DFT results

(11-24) twin boundary of TaN with the WC structure by r²SCAN (remark: not checked against measurements) => GB energy 2.735 J/m2, excess volume per unit area 0.30 Å
tetragonal rutile SnO₂, carbon-for-oxygen substitution (C_O), charge +4 by r²SCAN (remark: metastable, as the same atoms form a lower defect; a lower, rearranged state exists) => Sn Bader charge (one atom, 2.8 Å from the defect center) 2.48 e, O Bader charge (one atom, 2.9 Å from the defect center) -1.24 e, Sn Bader charge (one atom, 3.1 Å from the defect center) 2.54 e, O Bader charge (one atom, 3.3 Å from the defect center) -1.26 e, O Bader charge (one atom, 3.5 Å from the defect center) -1.27 e, Sn Bader charge (one atom, 3.6 Å from the defect center) 2.54 e
the gas-phase reaction GaI3 + H2S → GaI2(SH) + HI by transition-state theory on r2SCAN-D4//PBE0-D3(BJ) (remark: not checked against measurements; the saddle lies below the separated products; the barrier from the reactants' complex may be much higher) => log10 of the rate per molecule in s⁻¹ at a co-reactant partial pressure of 100 Pa and 200 °C 0.2, log10 of the rate per molecule in s⁻¹ at a co-reactant partial pressure of 100 Pa and 300 °C 0.7, log10 of the rate per molecule in s⁻¹ at a co-reactant partial pressure of 100 Pa and 400 °C 1.0
β-Si₃N₄(0001) surface with 6.0 NH₂ and 6.0 NH groups per nm², C atom (in C2F3O2, which has no bond to the surface; bonded to 2 O and C) of reacted CF3COOH (split into C2F3O2 (with no bond to the surface) and H (on N)), coverage 0.67 per nm² by HSE06 ΔSCF on r2SCAN+rVV10 geometries (remark: not checked against measurements; other products may be lower; less sure, as electrons probably drifted into a level that the hole pulls down) => ΔE_B(C 1s) relative to C coordinated by 2 O and one C in CF₃COOH gas -4.04 eV
neutral Ge–Si bond hydrolysis in Ge(SiH₃)(OH)₂–SiH₃ (SiGe cluster model) in water, 3 further explicit waters, in pure water, associative path by LC-ωPBE-D3(BJ)/SMD//B3LYP-D4 (remark: this method missed its lab check; the change with temperature is unreliable; ωB97M-V's barriers for Ge and SiGe are far above those from measured etch rates) => log10(k_Eyring/s⁻¹) per bond at 80 °C in pure water -13.8, log10(k_Eyring/s⁻¹) per bond at 160 °C in pure water -10.5
elementary step Al(CH₂CHCH₂)(C₂H₅)* → Al(CH₂CHCH₂)* + C₂H₅* on RhAl(110) with mixed Al/Rh termination by RPBE//rev-vdW-DF2 (remark: this method puts whole depositions too far uphill; a bond is so stretched that an adsorbate may be little more than its pieces) => reaction energy relative to isolated adsorbed species, without coadsorbate interactions 0.38 eV
amorphous SiO2 with 4.1 OH per nm², etch step (*O)3Si(OH) + HCl(g) + H2O(g) → (*O)3SiCl + H2O(g) + H2O(g) (HCl replacing OH, with H2O as the proton's relay), at a site where one Si atom starts bonded to O at 1.59, O at 1.61, O at 1.64, O at 1.65 Å, 1.45 nm² cell by r2SCAN+rVV10 (remark: one patch of a glass that a learned potential made; one site of one small amorphous model; the saddle covers only a later part of the step; the surface is metastable, as it has a lower form) => zero-point correction to the activation barrier from the adsorbed state 0.09 eV, ZPE(TS) − ZPE(separated reactants) 0.23 eV
bare, unpassivated (001) surface of the C54 polymorph of TiSi₂, Hf atom (bonded to 3 N and 2 C, and to 2 Si of the surface) of intact adsorbed HfCp(NMe2)3, coverage 0.64 per nm² by r2SCAN ΔSCF on r2SCAN+rVV10 geometries (remark: its lab check passed, but had no case like this; the thin slab distorts; the surface is metastable, as it has a lower form; partly dissociated, with a bond stretched by over 18%; its calibration, in a metal, may not carry over; less sure for a transition metal in a compound) => BE(Hf 4f7/2) relative to the Fermi edge with single-line experimental calibration 15.60 eV
reaction Mo((CH3)3CN)(N(CH3)2)2* → Mo(N(CH3)2)2* + (CH3)3CN* on Si-terminated Mo3Si(110) by optB88-vdW//rev-vdW-DF2 (remark: the same calculation in rev-vdW-DF2 missed its lab check) => activation energy (E_a) relative to the adsorbed reactant state 0.85 eV
cleavage of free SnCl₃(NCO)⁺ into SnCl₃ and NCO with the charge remaining on SnCl₃ by ωB97M-V//ωB97X-D3(BJ) (remark: not checked against measurements) => energy of dissociation at 0 K 1.33 eV
TiN (201) surface [#225], unreconstructed, vicinal to (100) by PBEsol (remark: not checked against measurements) => γ_surf 2.3 J/m2
gas-phase reaction AlHBr2 → AlHBr + Br by PBE0-D3(BJ) (remark: not checked against measurements) => bond dissociation enthalpy at 298 K 409.7 kJ/mol, entropy change of the reaction at 298 K and 1 bar 134 J/(mol K)
pristine Cu(111), surface Cu atom (bonded to 9 Cu, and to Si of the adsorbate; level with the adsorbate-free surface's top heavy atom) beside reacted SiCl4 (split into Cl3Si (on Cu) and Cl (on Cu)), coverage 1.14 per nm² by RPBE ΔSCF on r2SCAN+rVV10 geometries (remark: its lab check passed, but had no case like this; other products may be lower) => BE(Cu 2p3/2) relative to the Fermi edge with single-line experimental calibration 933.27 eV, Cu 2p3/2 CLS relative to the substrate component 0.46 eV
gaseous TiCl3I, name: trichloroiodotitanium by ωB97M-V without VV10//ωB97X-D3(BJ) => dipole moment 0.38 D
CH₃CHC* → CH₂CHC* + H* on Mo(110) by harmonic transition-state theory on optB88-vdW//rev-vdW-DF2 (remark: the same calculation in rev-vdW-DF2 missed its lab check on barriers) => log10 k_f(200 °C) in s⁻¹ 9.4, log10 k_f(300 °C) in s⁻¹ 10.0, log10 k_f(400 °C) in s⁻¹ 10.4, log10 of the reverse rate coefficient in s⁻¹ per surface site at 300 °C, for unit coverages of the reacting species 5.5
slab model of the antipolar orthorhombic Pbca ZrO₂ (010) surface (free-standing, 6 cation layers), indexed on a 10.1 × 5.3 × 5.1 Å cell, with 2 × (O replaced by NH) on each face per 51 Å² cell by r2SCAN+rVV10 (remark: not checked against measurements) => layer-resolved ECoN averaged over both slab faces, cation layer 1 from the surface 5.3, layer-resolved ECoN averaged over both slab faces, cation layer 2 from the surface 6.7, layer-resolved ECoN averaged over both slab faces, cation layer 3 from the surface 6.8